DFT results

With HSE06 hybrid DFT, we obtain for As_{Si} in 3C-CSi (F-43m, cubic) (charge +1) an on-site force constant of As (in any direction) of 29.9 eV/Å².
With HSE06 hybrid DFT, we obtain for As_{N} in wurtzite AlN (P6_3mc, hexagonal) (charge +2, 2 unpaired electrons) (remark: rough, as its electronic state depends on the k-points) an on-site force constant of As (softest direction) of 10.6 eV/Å², an on-site force constant of As (intermediate direction) of 11.3 eV/Å² and an on-site force constant of As (stiffest direction) of 14.0 eV/Å².
Calculations on As_{i} in periclase (MgO) (charge +3) with HSE06 hybrid DFT yield an on-site force constant of As (softest direction) of 31.8 eV/Å², an on-site force constant of As (intermediate direction) of 31.8 eV/Å² and an on-site force constant of As (stiffest direction) of 43.5 eV/Å².
With HSE06 hybrid DFT, we obtain for As_{O} in monoclinic Ga2O3 (threefold (two tetrahedral Ga neighbors) O site, charge +1) an on-site force constant of As (softest direction) of 19.3 eV/Å², an on-site force constant of As (intermediate direction) of 22.4 eV/Å² and an on-site force constant of As (stiffest direction) of 26.5 eV/Å².